Within r²SCAN with HSE06 band edges, the Ta_Cu defect in cuprite (Cu2O) (at the chemical-potential limit giving the lowest formation energy, Δμ(Ta) = -6.89 eV, Δμ(Cu) = 0 eV (elemental references)) (remark: not checked against measurements) is found to have an E_f(q = +2, EF = E_VBM) of 6.37 eV, an E_f(q = +1, EF = E_VBM) of 6.84 eV, an E_f(q = 0, EF = E_VBM) of 7.42 eV, an E_f(q = -1, EF = E_VBM) of 8.81 eV, an E_f(q = -2, EF = E_VBM) of 10.78 eV and a defect formation energy with EF halfway between the VBM and CBM of 7.42 eV.
Within r²SCAN+rVV10 with HSE06 band edges, the Hf_Mo defect in 2H-MoTe2 (at the chemical-potential limit giving the lowest formation energy, Δμ(Hf) = -2.87 eV, Δμ(Mo) = -0.85 eV (elemental references)) (remark: the defect may not keep this charge in a larger cell; not checked against measurements) is found to have an E_f(q = +1, EF = E_VBM) of 1.38 eV.
Within r²SCAN+rVV10 with HSE06 band edges + a hydrogenic model with r²SCAN's band mass, the Ta_Sn defect in alpha-SnO [P4/nmm] (at the chemical-potential limit giving the lowest formation energy, Δμ(Ta) = -3.77 eV, Δμ(Sn) = 0 eV (elemental references)) (remark: an unsure finite-size correction; not checked against measurements) is found to have an E_f(q = 0, EF = E_VBM) of 3.66 eV.
The Ta_i defect in α-Si3N4 (using elemental reference phases for the atomic chemical potentials) was studied in hybrid DFT (HSE06) (remark: a lower state may be missing; an unsure finite-size correction; a hybrid suits this metal reservoir poorly; not checked against measurements), where its E_f(q = -5, EF = E_VBM) equals 34.51 eV.
The Ni_i defect in gallium antimonide GaSb (at the chemical-potential limit giving the lowest formation energy, Δμ(Ni) = -0.53 eV (elemental reference)) was studied in r²SCAN+rVV10 with HSE06 band edges (remark: an unsure finite-size correction; a lower state may be missing; not checked against measurements), where its E_f(q = +2, EF = E_VBM) equals 2.61 eV, its E_f(q = 0, EF = E_VBM) equals 1.97 eV and its defect formation energy with EF halfway between the VBM and CBM equals 1.97 eV.
Within r²SCAN+rVV10 with HSE06 band edges, the Si_i defect in α-As2Se3 (at the chemical-potential limit giving the lowest formation energy, Δμ(Si) = -1.05 eV (elemental reference)) (remark: a lower state may be missing; an unsure finite-size correction; not checked against measurements) is found to have an E_f(q = +4, EF = E_VBM) of 0.88 eV.
Within r²SCAN with HSE06 band edges, the Na_B defect in cubic BAs [F-43m] (at the chemical-potential limit giving the lowest formation energy, Δμ(Na) = -1.34 eV, Δμ(B) = -0.24 eV (elemental references)) (remark: not converged with the cell's size; not checked against measurements) is found to have an E_f(q = 0, EF = E_VBM) of 5.77 eV and a defect formation energy with EF halfway between the VBM and CBM of 5.77 eV.
W on Zr's site in monoclinic ZrO2 [P21/c] (in the growth that favours it most, with chemical potentials relative to the elements of 0 eV for W and -4.94 eV for Zr) was studied in r²SCAN with HSE06 band edges (remark: not checked against measurements), where its E_f(q = +2, EF = E_VBM) equals -5.49 eV, its E_f(q = +1, EF = E_VBM) equals -2.53 eV, its E_f(q = 0, EF = E_VBM) equals 0.93 eV, its E_f(q = -1, EF = E_VBM) equals 5.85 eV, its E_f(q = -2, EF = E_VBM) equals 11.00 eV and its defect formation energy with EF halfway between the VBM and CBM equals -0.28 eV.